First-principles data

HSE gives Ag2SiS3 (space group #36) a formation enthalpy of -0.5 eV/atom.

r2SCAN+rVV10 predicts that vacancy-ordered double perovskite cesium zirconium chloride has a formation enthalpy of -2.4 eV/atom. In the lab, it shows a formation enthalpy of -1992 kJ/mol, or -2.294 eV/atom (298 K).

r²SCAN gives BiRh (space group #62) a formation enthalpy of -0.2 eV/atom.